DFT results

compound & symmetry & system & functional & result \\
\hline
NiAs-type NiSe & - & +2% biaxial strain in the (11-20) plane, other dimensions held & DFT (LDA) & mean nearest-neighbor separation 2.463 Å; minimum first-shell distance around Ni 2.463 Å; maximum first-shell Ni–neighbour separation r$_{max}$ 2.571 Å \\
Sn$_2$Ag$_3$Ni$_3$ & P-4m2 & -3% biaxial strain in the (110) plane, other dimensions held & DFT-PBE & mean nearest-neighbor separation 2.657 Å; minimum first-shell distance around Ag 2.658 Å; maximum first-shell Ag–neighbour separation r$_{max}$ 3.304 Å \\
Ta2VN3 & P3 & on the lattice of Ta2NbN3 & DFT-r2SCAN & mean nearest-neighbor separation 2.060 Å; mean first-shell distance ⟨R⟩ for the V site 2.103 Å \\
Ga$_3$As$_2$N & Cc & on the lattice of Ga3P2N & DFT-PBEsol & mean nearest-neighbor separation 2.078 Å; average of the 4 shortest interatomic distances from the As site 2.373 Å \\
Fe$_3$MnN & P4/mmm & +6.75% shear strain between [001] and [110] & DFT-PBEsol & mean nearest-neighbor separation 2.001 Å; minimum first-shell distance around Mn 1.832 Å; maximum first-shell Mn–neighbour separation r$_{max}$ 1.832 Å \\
RbI & Pm-3m & on the lattice of CsI & DFT-PBE & mean nearest-neighbor separation 4.043 Å; average of the 8 shortest interatomic distances from the Rb site 4.043 Å \\
PbSiGe$_2$ & P-4m2 & on the lattice of SnSiGe2 & DFT-PBEsol & mean nearest-neighbor separation 2.473 Å; average of the 4 shortest interatomic distances from the Pb site 2.635 Å \\
kesterite SnZnCu$_2$Se$_4$ & I-4 & +1.12% shear strain between [110] and [001] & DFT-PBE & mean nearest-neighbor separation 2.466 Å; minimum first-shell distance around Se 2.434 Å; maximum first-shell Se–neighbour separation r$_{max}$ 2.629 Å \\
NiTiHf$_2$Si$_8$ & Pm & +4.5% biaxial strain in the (001) plane, other dimensions held & DFT-PBEsol & mean nearest-neighbor separation 2.473 Å; minimum first-shell distance around Ni 2.252 Å; maximum first-shell Ni–neighbour separation r$_{max}$ 2.494 Å \\
ScInO$_3$ & Pm-3m & on the lattice of InAlO3 & DFT-r2SCAN & mean nearest-neighbor separation 1.985 Å; average of the 6 shortest interatomic distances from the Sc site 1.833 Å \\
Ba3NAs & Pm-3m & on the lattice of Ba3NP & DFT-PBEsol & mean nearest-neighbor separation 2.904 Å; average of the 12 shortest interatomic distances from the As site 3.792 Å \\
Al$_2$CuCo & P4/mmm & on the lattice of RhCuAl2 & DFT-PBE & mean nearest-neighbor separation 2.567 Å; average of the 8 shortest interatomic distances from the Co site 2.536 Å \\